First-principles data

compound & symmetry & method & ΔH$_{f}$ [eV atom⁻¹] \\
\hline
Hf$_{5}$W & Cmmm, no. 65 & r2SCAN+SOC & 0.1 \\